Calculated properties

At the LAK on r²SCAN geometries level, an In atom (bonded to 6 O; 3.51 Å from the defect) at an O vacancy with one H 3.4 Å away (charge -1; as H on metal; the missing O was bonded to 2 Ga and 2 Zn; the metals nearest to the vacant site are Zn at 1.3 Å, Zn at 1.6 Å, Ga at 2.3 Å, In at 2.8 Å and Ga at 3.2 Å) in amorphous InGaZnO4 generated with a cooling rate of 3 K/ps (remark: such values missed their lab check, which had only other elements; a learned potential made the glass; it may ionize in a larger cell; metals trap two of the electrons, and in HSE06 such forms are almost never as stable as charge +1) shows a quadrupole coupling constant C_Q of ¹¹⁵In of -223 MHz.
According to r²SCAN+rVV10, a single layer of SnS-type SiGeSeTe with Si and Te in the upper sublayer and Ge and Se in the lower sublayer (uniform polarization reversal at fixed lattice) (remark: not checked against measurements; the gap closes away from the polar form, so it's sensitive to the k-mesh) has an E_barrier (polarization switching) of 186.27 meV per 4-atom cell.
At the rev-vdW-DF2 level, the band of the C-C stretch of CH bonded to two C, Mo and Pt (mixed with the bend of CH bonded to two C and three Mo; skeletal bend at CH bonded to two C and three Mo; the lower in wavenumber of 2 such; one mode per cell) at the reacting site after the step Pt(MeCp)Me3 → Pt(MeCp)Me2* + Me* on bare Mo(110) (1.1 nm² cell) (remark: other bonds also changed, which the equation doesn't show; the product may have lower forms) shows a d_avg of the bonds involved in the stretching mode of 1.571 angstrom.
According to r²SCAN on HSE06 geometries, a Nb-for-Hf substitution paired with an O interstitial in monoclinic HfO2 (charge -2, spin 1/2, about C1 symmetry, nucleus: Hf with 7 O at 2.04 to 2.24 Å, 4.14 Å from the atom with the most spin) (remark: hardly checked against measurements for such a metal; the isotropic part lacks core polarization) has an isotropic hyperfine coupling constant of ¹⁷⁷Hf of 4.52 MHz and a dipolar ¹⁷⁷Hf hyperfine coupling constant T (A∥ = a_iso + 2T) of 0.39 MHz.
At the r²SCAN + a Boltzmann size-effect model level, HfAu3 in Pmmn ((011) top surface, current along [100], single crystal with fully diffuse surfaces, with the a axis shorter than b) (remark: not checked against measurements; its bulk resistivity comes from a calculation that missed its lab check) shows a 295 K resistivity of a square nanowire, 5 nm × 5 nm cross-section of 61.1 μΩ cm, a 295 K resistivity of a square nanowire, 10 nm × 10 nm cross-section of 40.5 μΩ cm and a 295 K resistivity of a square nanowire, 20 nm × 20 nm cross-section of 30.5 μΩ cm.
At the PBE0-D3(BJ)/SMD//B3LYP-D4 level, the wet-etch step in which aqueous F⁻ breaks the Si-Ge bond of the SiGe cluster model SiH2(OH)-GeH3 (3 further explicit waters, etchant at 1 mol/L, associative path) (remark: this method missed its lab check; rough, as its top isn't a saddle; ωB97M-V's barriers for Ge and SiGe are far above those from measured etch rates) shows a free energy of activation ΔG_act (25 °C, max. rise from reactants or any prior minimum) of 37.3 kJ/mol and a log10 of the reaction rate per bond in 1/s from the Eyring equation at 25 °C with 1 M etchant of 6.3.
According to RPBE//rev-vdW-DF2, the reaction Rh(C2H4)2(acac)* → Rh(CH3C(O)CHC(CH2)O)(C2H4)2* + H* on Rh(111) precovered with 5.1 C2H5 per nm² (1.57 nm² cell, acac: acetylacetonate) (remark: the barrier may be too high, as the path starts above the reactants' lowest state; it binds differently on the clean surface) has a TS energy shift, covered minus clean surface, gas-referenced of 1.81 eV.
At the r²SCAN on r²SCAN+rVV10 geometries level, a surface O atom (bonded to Si, and to Fe of the adsorbate; accepting an H bond from O; 0.5 Å below the adsorbate-free surface's top heavy atom) beside the adsorbed product of the step O-Fe(C5H5)* + O3 → O-Fe(C5H5O3)* (earlier: FeCp2 binds at O-H and loses Cp as CpH) on α-cristobalite SiO2(101) surface with 4.9 single silanol groups per nm² (coverage 0.61 per nm²) (remark: the product may have lower forms; less sure, as electrons probably drifted into a level that the hole pulls down) shows a Bader charge of O with the core hole (hole charge included) of -0.86 e.
At the DFT (r2SCAN) level, a P-for-C substitution paired with a P-for-Si substitution in 4H-SiC (on the hexagonal site of C and the quasi-cubic site of Si, net spin 1 μB at charge +1 and 0 μB at charge 0) (remark: one charge is never the lowest (negative U); this method missed its lab check) shows a (+1/0) charge transition level above the VBM of 2.09 eV and a donor ionization energy (+1/0) of 0.52 eV.
At the r²SCAN with half a core hole level, an O atom (neighbours Zn at 1.94 Å (which has 4 O), Zn at 1.96 Å (4 O), Zn at 1.97 Å (4 O), In at 2.36 Å (6 O)) in amorphous In-Ga-Zn oxide (In:Ga:Zn = 1:3:6) (defect-free, quenched sample 8, 1 eV broadening, energy scale calibrated to ZnO's measured peak) (remark: not checked against measurements; a learned potential made the glass) shows a X-ray absorption cross-section σ at O K-edge peak 1 of 3 of 1.28 Mb, an O K-edge XANES peak height (absolute cross section, 2nd of 3 peaks) of 0.88 Mb and an O K-edge XANES peak cross-section (peak 3 of 3) of 0.65 Mb.
According to LAK on r²SCAN geometries, an O atom (bonded to 4 Zn; 2.91 Å from the defect) at interstitial H (charge +1; as a hydroxyl; nearest metals Zn at 2.5 Å, Zn at 2.6 Å, Zn at 2.6 Å, Zn at 2.7 Å and Zn at 2.7 Å) in amorphous Ga-Zn oxide (Ga:Zn = 1:5) (remark: such values missed their lab check; a learned potential made the glass; includes a lasting rearrangement of the glass) has a ¹⁷O quadrupolar coupling constant C_Q of -2.40 MHz.
According to hybrid DFT (HSE06), a Sc-for-Ga substitution paired with a N vacancy in wurtzite GaN (in its lowest form at each charge) (remark: the spin is unsure; a charge isn't stable at this strain; not checked against measurements) has an ε(0/-1) − E_VBM at +2% biaxial (001) strain of 3.136 eV.
According to hybrid DFT (HSE06), the Ca interstitial in diamond cubic Si in Fd-3m, no. 227 (charge 0, spin 1, about C3v symmetry, nucleus: Si with 4 Si at 2.33 to 2.49 Å and 1 Ca at 2.82 Å, 2.82 Å from the atom with the most spin, mean of 3 alike) (remark: probably depends on the cell's size; rough, as it's sensitive to the k-mesh; the isotropic part lacks core polarization) has an isotropic hyperfine interaction with the ²⁹Si nucleus of 0.28 MHz and a ²⁹Si dipolar hyperfine coupling T (A∥ = a_iso + 2T) of -2.15 MHz.
At the rev-vdW-DF2//r²SCAN+rVV10 level, the etch step HCl(g) → Cl (on 1 Ti) + H (on 1 O), with the surface's Ti-F formed (HCl splitting its H-Cl bond, starting over Ti and O) on anatase TiO2(001) after fluorination to 4.7 terminal F per nm² (1.28 nm² cell) (remark: not checked against measurements) shows a pre-reaction adsorption energy, negative for a bound state of -0.17 eV and a ΔE_rxn (separated reactants → product) of -0.43 eV.
At the optB88-vdW//rev-vdW-DF2 level, AlH(N(CH3)2)* → Al(N(CH3)2)* + H* on Al-terminated Ni2Al3(10-11) (remark: the same calculation in rev-vdW-DF2 missed its lab check; an earlier saddle may be higher) shows an energy barrier for the surface reaction from the adsorbed initial state of 0.54 eV.
According to harmonic transition-state theory on RPBE//rev-vdW-DF2, the reaction Al(Me-amd)I2* → AlI2* + Me-amd* on Al/Cu-terminated θ-CuAl2(101) (Me-amd: N,N'-dimethylacetamidinate) (remark: a lower minimum than the products' lies just after the saddle) has a log10 of the reverse rate constant in s⁻¹ at 300 °C, per site at unit coverages of 10.9.
At the PBEsol on HSE06 geometries level, a Cl-for-O substitution paired with a Zn-for-Ga substitution in monoclinic Ga2O3 (charge +1, spin 1/2, on the Ga site with 4 O at a mean 1.84 Å and the O site with 3 Ga at a mean 1.91 Å, about C1 symmetry, nucleus: Ga with 6 O at 1.92 to 2.08 Å, 2.01 Å from the atom with the most spin) (remark: the isotropic part lacks core polarization) shows an isotropic hyperfine parameter a(⁶⁹Ga) of -42.6 MHz and a ⁶⁹Ga anisotropic hyperfine parameter b (A∥ = a + 2b) of -0.13 MHz.
At the BEEF-vdW on rescaled rev-vdW-DF2 geometries level, a single arsenic solute atom on a substitutional site 0.3 Å below the (10-11) surface of ruthenium (remark: the same calculation in rev-vdW-DF2 missed its lab check on pure metals) shows a substitutional impurity formation energy (μ_As set by gaseous AsH3 minus 3/2 H2, μ_Ru by bulk solid Ru) of -1.96 eV and a segregation energy ΔE_seg referenced to a like site 4.4 Å beneath the surface (negative values favour this site) of -1.99 eV.
At the rev-vdW-DF2 level, outward diffusion of P at the Si-terminated C49-TiSi2(021) surface (axes a < c < b, 1.2 P atoms/nm², from its most stable site 2.37 to 4.73 Å deep to that up to 2.37 Å deep) (remark: not checked against measurements; the real surface would probably be partly covered by its own adatoms; metastable, as a structure with a displaced host atom lies over 1 eV lower; a lower minimum on the inner side makes the barrier from there higher; the saddle leads to a state with a displaced host atom; not the effective barrier, as the route passes a lower minimum that would trap the atom) shows an energy of the saddle point relative to the starting site, without zero-point energy of 0.04 eV.
According to DFT (r2SCAN), a Be-for-Al substitution paired with the H interstitial in w-AlN (net spin 1 μB at charge -1 and 0 μB at charge -2) (remark: one charge is never the lowest (negative U); the pair isn't bound at some charges; from an extrapolated curve; such barriers missed their lab check, and real ones can be far lower) has a classical hole capture barrier at charge -2 from the configuration coordinate diagram of 0.76 eV.
According to DFT (r2SCAN), Ca-doped antipolar orthorhombic Pbca Hf0.5Zr0.5O2 with 6.25% Ca on the cation sites and 3.12% charge-compensating O vacancies on the O sites (clamped to the polar phase's (111) plane at +2% biaxial strain, in its own lowest orientation, one quasi-random Hf15Zr15Ca2O62 cell) (remark: not checked against measurements) has a shortest lattice parameter of the pseudocubic cell of 5.080 angstrom, an intermediate pseudocubic lattice parameter of 5.156 angstrom and a longest edge of the pseudocubic cell of 5.309 angstrom.
According to rev-vdW-DF2, an ordered monolayer of the alkene C6H12 (C-H* + R-CH=CH2 → C-CH2CH2R*, R = butyl) on diamond(111), with one H on each top C atom (3.65 molecules per nm², 1 per cell) has a tail gauche bond count of 0 per cell, an average number of bonds to the surface of 1 per molecule and a bond length from the molecule's C to the surface's C of 1.59 Å.
At the r²SCAN ΔSCF on r²SCAN+rVV10 geometries level, a surface O atom (bonded to 3 Al; accepting an H bond from O; 2.3 Å below the adsorbate-free surface's top heavy atom) beside intact adsorbed EtOH on hydroxylated (0001) surface of α-Al2O3 with OH coverages of 5.1 nm⁻² (terminal) and 5.1 nm⁻² (bridging) (coverage 0.73 per nm²) (remark: a bond of the surface opens) shows an O 1s binding energy (referenced to the vacuum level of the adsorbate-free surface, calibrated to one measured line) of 536.42 eV, an O 1s core-level shift with respect to the substrate line of -0.11 eV, an initial-state part of BE(O 1s) − BE(substrate O 1s) of -0.27 eV and a final-state contribution to the O 1s core-level shift relative to the substrate peak of 0.16 eV.
According to G0W0@ωB97X-D3(BJ)//ωB97X-D3(BJ), gaseous SiF(NMe2)3 (name: tris(dimethylamino)fluorosilane) has an IE of occupied level 13, numbered from the top with degenerate levels merged of 17.7 eV.
At the CCSD(T)//ωB97X-D3(BJ) level, the gas-phase dissociative ionization e⁻ + ZnMe2(OMe2) → ZnMe2⁺ + Me2O + 2 e⁻ (remark: not checked against measurements) shows a thermochemical threshold Eth(0 K) of 9.33 eV.
According to HSE06 on r²SCAN geometries, an O atom (bonded to 2 Ga and 1 Zn at 1.80 to 1.97 Å) in amorphous multicomponent oxide with In, Ga and Zn cations in a mole ratio of 1:2:1 (defect-free, quenched sample 8) (remark: such values missed their lab check; a learned potential made the glass) has a ¹⁷O quadrupolar coupling constant C_Q of 5.72 MHz.
According to HSE06 on r²SCAN geometries, an O atom (bonded to 4 In; 3.48 Å from the defect) (the lower in coupling of 2 such) at an O vacancy (charge +2; the missing O was bonded to 3 In; nearest metals In at 2.2 Å, In at 2.3 Å, In at 2.4 Å, In at 3.1 Å and In at 3.2 Å) in am-In2O3 (remark: such values missed their lab check; a learned potential made the glass) has a ¹⁷O quadrupolar coupling constant C_Q of -2.61 MHz.
At the HISS level, the N-for-O substitution in amorphous Ga-Zn oxide with 1 Ga to every 2 Zn (mean over sites, Fermi level at the conduction band minimum, against ½N2 and ½O2) (remark: a learned potential made the glass; not checked against measurements, and a related check on crystals missed) shows a formation energy in charge state +1 of 6.60 eV and a formation energy in charge state -1 of 3.30 eV.
According to rev-vdW-DF2, an ordered monolayer of the alkyne C14H26 (R-C≡CH → RCC* + ½ H2, R = dodecyl) on bare Ta(110) surface (3.72 molecules per nm², 2 per cell) has a tail gauche bond count of 0 per cell, an average number of bonds to the surface of 6 per molecule and an average C–Ta bond length (molecule–surface) of 2.23 angstrom.
At the B3LYP-D4/C-PCM level, the first intermediate in the aqueous cleavage of the Si-O bond of Si(OH)3-OSi(NH2)3 (a cluster model of silicon oxynitride) by water (helped by H3PO4) (3 further explicit waters, etchant at 1 mol/L, associative path; at this point: adduct) shows a Si(central)–O(leaving) bond length of 1.778 angstrom.
According to HSE06 on r²SCAN geometries, an In atom (bonded to 5 O; 3.73 Å from the defect) at an O vacancy (charge +2; the missing O was bonded to 3 In and 1 Zn; nearest metals Zn at 2.0 Å, In at 2.4 Å, In at 2.5 Å, In at 2.6 Å and In at 3.3 Å) in a-InZnO (In:Zn = 2:1) (remark: such values missed their lab check, which had only other elements; a learned potential made the glass) has a quadrupole coupling constant C_Q of ¹¹⁵In of -263 MHz.
At the harmonic transition-state theory on r²SCAN+rVV10//rev-vdW-DF2 level, the reaction CHCO* → CH* + CO* on Ir(100) (remark: the same calculation in rev-vdW-DF2 missed its lab check on barriers) shows a log10(kf/s⁻¹) at 200 °C of 8.5, a log10(kf/s⁻¹) at 300 °C of 9.4, a log10(kf/s⁻¹) at 400 °C of 10.0 and a log10 of the reverse rate constant in s⁻¹ at 300 °C, per site at unit coverages of -4.5.